Computed values

crystal  space group  system  method  remark  result
GaInZnO4  #160  substitutional F impurity at the O site, ordered structure, O site coordinated by 1 Ga and 3 Zn, +1 charge state, electron-phonon scattering neglected, defect concentration 1×10²⁰ cm⁻³  r²SCAN + T-matrix and Boltzmann transport  this method missed its lab check on dopants that give free carriers; the defect's scattering is probably a little low; the real, disordered material conducts heat much less well  κ_lat perpendicular to c at room temperature 23.7 W m-1 K-1; κL ∥ c at room temperature 17.2 W m-1 K-1
3C-SiC  #216  substitutional Y impurity at the C site, 1E20 defects/cm3 of charge +3, Y relaxes away from the ideal site, phonon scattering by carriers not included  PBEsol (partly with r²SCAN force constants) + T-matrix and Boltzmann transport  the same calculation in r2SCAN missed its lab check on dopants that give free carriers; the defect's scattering is probably a little low; may not be converged in the phonon mesh; from a small supercell, whose images affect the defect strongly  κL (300 K, defect IFC perturbation only) 172 W m-1 K-1
wurtzite AlN  P63mc  As on N's site, charge +1, 1 unpaired electron, no free-carrier scattering, 1e20 defects/cm³, averaged over directions  r²SCAN + T-matrix and Boltzmann transport  this method missed its lab check on dopants that give free carriers; the defect's scattering is probably a little low; leaves out scattering by the defect's spin or reorientation  κL (300 K, defect IFC perturbation only) 120 W m-1 K-1
zincblende InP  -  substitutional B impurity at the P site, q = -2, n_def = 1 × 10²⁰ cm⁻³, no scattering by free carriers  r²SCAN + T-matrix and Boltzmann transport  this method missed its lab check on dopants that give free carriers  lattice thermal conductivity at room temperature with defect scattering from the mass difference only 60.2 W m-1 K-1
beta-Si3N4  -  substitutional As impurity at the N site, neutral off-center As on the N 6h site, directionally averaged  HSE06 (partly with r²SCAN force constants) + T-matrix and Boltzmann transport  the same calculation in r2SCAN missed its lab check; may not be converged in the phonon mesh; this method makes the pure crystal's conductivity far too high  phonon thermal conductivity at room temperature and a defect density of 1 × 10¹⁷ cm⁻³ 203 W m-1 K-1; κph (T = 300 K, n_def = 1 × 10¹⁸ cm⁻³) 196 W m-1 K-1; κ_lat(300 K) at a defect concentration of 1×10¹⁹ cm⁻³ 155 W m-1 K-1; phonon thermal conductivity at room temperature and a defect density of 1 × 10²⁰ cm⁻³ 73.2 W m-1 K-1
BN  #216  substitutional Na impurity at the B site, q = -2, n_def = 1 × 10²⁰ cm⁻³, no scattering by free carriers  r²SCAN + T-matrix and Boltzmann transport  this method missed its lab check on dopants that give free carriers  lattice thermal conductivity at room temperature with defect scattering from the mass difference only 599 W m-1 K-1
cubic diamond (C)  -  substitutional Se dopant, neutral, defect concentration 1 × 10²⁰ cm⁻³  HSE06 (partly with r²SCAN force constants) + T-matrix and Boltzmann transport  the same calculation in r2SCAN missed its lab check; from a small supercell, whose images affect the defect strongly; rough, as an atom is too loosely held to be harmonic; rough, as it relaxed to another structure than r2SCAN's; that move may be an artifact of one k-point; rough, as its distortion may be an artifact of one k-point  lattice thermal conductivity at room temperature with defect scattering from the mass difference only 641 W m-1 K-1; κL (300 K, defect IFC perturbation only) 332 W m-1 K-1